Simulation summary

scandium bismuth sulfide (ScBiS₂), (010) surface slab, thickness ≈ 7 Å, indexed as {11-20} in the underlying hexagonal cell | DFT-HSE06 (remark: doubtful) | electron affinity 3.77 eV
CLaO (010) surface [C2/m, no. 12], 7.9 Å thick | DFT-PBEsol | electron affinity 1.83 eV
cadmium tin selenide (CdSn₄Se₅) [I4/m, no. 87], (100) face, 14.0 Å thick | DFT-PBEsol | electron affinity 4.02 eV
ordered Rb₂S₀.₅Se₀.₅ (101) surface [P4/mmm, no. 123], 13.5 Å thick | DFT-PBEsol | electron affinity 1.20 eV